Computed values

Calculations on Bi substituting for Sn in Pd5Sn2 [C2/c] (1 in 8) with GGA-PBEsol yield a substitution energy E$_{sub}$ of 0.91 eV.
With SevenNet-l3i5 (machine-learned potential), we obtain for CrTi$_3$HfN$_4$ [Cm] an arithmetic mean of the Voigt and Reuss shear moduli of 105.7 GPa, an aggregate Young's modulus Y (VRH) of 272.1 GPa, a Γ-point frequency of the computational cell's topmost phonon branch of 623.0 cm-1, a mixing energy relative to Ti$_4$CrN$_4$ and Hf$_4$CrN$_4$ in the I4/m structure of 18.12 meV atom⁻¹, an isotropic Poisson ratio (VRH) of 0.287 and a longitudinal sound velocity v$_l$ (polycrystalline) of 6.947 km s⁻¹.
Calculations on Ti substituting for Nb (TiNb) (3-fold site) in NbN (niobium mononitride) [P$\bar{6}$2m] (substituted fraction x = 1/18) with OFR2 yield a density of electronic states g(E) within roughly 0.4 eV on either side of the Fermi level of 0.112 states/eV per atom.
Calculations on PtBa$_6$S$_5$ [C2/m] with GGA-PBEsol yield an elastic-constant Debye temperature T$_D$ of 230.5 K.
With HSE06, we obtain for Ge substituting for Ga (GeGa) in Ga$_2$Se$_2$Te [I4$_1$md] (substituted fraction x = 1/16) a computed largest spacing between adjacent energy levels near the Fermi level of 0.927 eV, a computed electronic gap between occupied and empty levels of 0.677 eV, a total magnetic moment per cell of 1 μB and a largest on-site spin moment of 0.206 μB.
With GGA-PBEsol, we obtain for Al substituting for Ga (Al$_\text{Ga}$) (next to 6 Ga, 3 Nb and 3 V) in Ga$_2$VNb$_3$C$_2$ [P3m1] (substituted fraction x = 1/8) a substitution energy E$_{sub}$ of 0.15 eV.
Calculations on Co$_2$Fe$_7$(0001) surface [P$\bar{3}$m1] (7.3-Å-thick slab) with GGA-PBEsol yield a γ$_{surf}$ of 3.29 J/m^2.
With r²SCAN+SOC, we obtain for In substituting for Sc (InSc) (5-fold site) in Sc$_5$Te$_3$ [P$\bar{3}$1m] (substituted fraction x = 1/30) a density of electronic states g(E) within roughly 0.4 eV on either side of the Fermi level of 0.789 states/eV per atom.
With GGA-PBEsol, we obtain for the (110) surface of SiS$_2$ (silicon disulfide) [Pna2$_1$] (13.9-Å-thick slab) an E$_{vac}$ − E$_{VBM}$ of 6.19 eV.
With PBEsol+DMFT, we obtain for a neutral vacant Ni site (VNi) (next to 2 Co, 4 Ni and 6 Pt) in Ni$_3$Pt$_4$Co [C2/m] (24-atom simulation cell) a maximum long-time d-shell magnetic moment in the paramagnetic phase of 1.824 μB and a maximum instantaneous local moment of a d shell of 1.983 μB.
With r²SCAN+D3(BJ), we obtain for Na substituting for Mg (site 1 of 3) in Mg3ZnO4 [Cm] (1 in 12) a total magnetic moment per cell of 1 μB and a largest on-site spin moment of 0.257 μB.
Calculations on Na$_2$KRbSe$_2$ [P4mm] with r²SCAN (remark: doubtful) yield a harmonic average of the effective mass of holes over crystal directions of 1.337 m0.
Calculations on AuNb$_8$(110) surface [I4/mmm] (20.5-Å-thick slab) with MACE-MPA-0 (machine-learned potential) yield a γ$_{surf}$ of 2.30 J/m^2.
Calculations on Cr substituting for Si (CrSi) in thortveitite-type YDS (25% Cr-doped) with HSE12 yield a computed largest spacing between adjacent energy levels near the Fermi level of 4.810 eV, a computed electronic gap between occupied and empty levels of 4.810 eV, a total magnetic moment per cell of 2 μB and a largest on-site spin moment of 1.630 μB.
Calculations on a neutral Ir vacancy (site 1 of 3) in RuIr5 [Cmmm] (36-atom cell) with r²SCAN yield a density of electronic states g(E) within roughly 0.4 eV on either side of the Fermi level of 0.922 states/eV per atom.
Calculations on a neutral Al-on-Cu antisite in Ba2PdCuAl6 [R-3m] (40-atom cell, from the pure elements) with r²SCAN (remark: doubtful) yield a formation energy of 0.08 eV.
Calculations on In$_3$Pd$_2$(100) surface [P4/mbm] (7.3-Å-thick slab) with HSE06 yield a density of electronic states g(E) within roughly 0.2 eV on either side of the Fermi level of 0.427 states/eV per atom.
With HISS, we obtain for In$_3$Pt$_2$La$_3$ [P$\bar{6}$2m] a density of electronic states g(E) within roughly 0.4 eV on either side of the Fermi level of 0.492 states/eV per atom.
With GGA-PBEsol, we obtain for a neutral Ti vacancy (site 2 of 4) in Ti2SiMoC4 [P3m1] (48-atom cell) (remark: doubtful: the average over energy may be far from the value at the Fermi level itself, and can even change the other way) a density of electronic states g(E) within roughly 0.4 eV on either side of the Fermi level of 0.403 states/eV per atom.
With mBEEF, we obtain for Al$_2$GaZnMg [I4mm] a density of electronic states g(E) within roughly 0.4 eV on either side of the Fermi level of 0.225 states/eV per atom.
With PET-MAD-S 1.6 (machine-learned potential), we obtain for W substituting for Zr (WZr) (site 1 of 2) in TiZr$_3$Hf$_4$ [Pmn2$_1$] (substituted fraction x = 1/12) a substitution energy E$_{sub}$ of 1.22 eV.
With LDA, we obtain for Se substituting for P (site 2 of 5) in In4Ga2P5As [Cm] (1 in 15) (remark: doubtful: it includes the strain energy of another functional's geometry) a substitution energy E$_{sub}$ of 0.28 eV.
Calculations on the (11$\bar{2}$0) surface of Hf$_3$N$_4$ (hafnium(IV) nitride) [R$\bar{3}$m] (8.5-Å-thick slab) with optB88-vdW yield an E$_{vac}$ − E$_{VBM}$ of 3.40 eV.
Calculations on Zn$_3$S$_2$Se(11$\bar{2}$0) surface [P3m1] (5.8-Å-thick slab) with PBEsol+D3(BJ) yield a computed direct gap E$_g$,dir of 2.255 eV.